r2SCAN run on MnRuSn (space group C2/m) finished: ρ_calc = 9.44 g/cm^3, energy relative to the most stable decomposition products = 56 meV per atom, cohesive energy Ec = 4.38 eV atom⁻¹, density of states at the Fermi energy = 0.31 per eV per atom
r2SCAN run on Ti11O18 (space group P1) finished: ρ_calc = 4.43 g/cm^3, energy relative to the most stable decomposition products = 23 meV per atom, cohesive energy Ec = 6.74 eV atom⁻¹, density of states at the Fermi energy = 0.29 per eV per atom
r2SCAN run on LiSnBr3 (space group R3c) finished: ρ_calc = 4.01 g/cm^3, energy relative to the most stable decomposition products = 16 meV per atom, cohesive energy Ec = 2.95 eV atom⁻¹
r²SCAN+U run on orthorhombic Cr2Mo3O12 (space group Pbcn) finished: ρ_calc = 3.55 g/cm^3, energy relative to the most stable decomposition products = -21 meV per atom
revTPSS run on Cs12K3Au4 (space group Im-3m) finished: ρ_calc = 2.70 g/cm^3, density of states at the Fermi energy = 1.35 per eV per atom
r²SCAN+rVV10 run on Ga2SiS (space group I-42d) finished: ρ_calc = 3.89 g/cm^3, energy relative to the most stable decomposition products = 56 meV per atom, cohesive energy Ec = 3.82 eV atom⁻¹
r²SCAN+U run on CoSn(PO4)2 (space group P21/m) finished: ρ_calc = 4.28 g/cm^3, energy relative to the most stable decomposition products = 34 meV per atom
r2SCAN run on InAlS3 (space group P61) finished: ρ_calc = 3.32 g/cm^3, energy relative to the most stable decomposition products = -11 meV per atom, cohesive energy Ec = 3.99 eV atom⁻¹
r2SCAN run on Sc3SeS2 (space group P63/mmc) finished: ρ_calc = 4.15 g/cm^3, energy relative to the most stable decomposition products = 28 meV per atom, cohesive energy Ec = 5.44 eV atom⁻¹, density of states at the Fermi energy = 0.63 per eV per atom
r2SCAN run on Ag2SiTe2Se (space group Cmc21) finished: ρ_calc = 5.63 g/cm^3, energy relative to the most stable decomposition products = 62 meV per atom, cohesive energy Ec = 3.07 eV atom⁻¹
r2SCAN run on Y4MgAg3 (space group Pmmm) finished: ρ_calc = 5.93 g/cm^3, energy relative to the most stable decomposition products = 14 meV per atom, density of states at the Fermi energy = 0.70 per eV per atom
r2SCAN run on HfNbC2 (space group R-3m) finished: ρ_calc = 10.38 g/cm^3, energy relative to the most stable decomposition products = -6 meV per atom, cohesive energy Ec = 7.90 eV atom⁻¹, density of states at the Fermi energy = 0.31 per eV per atom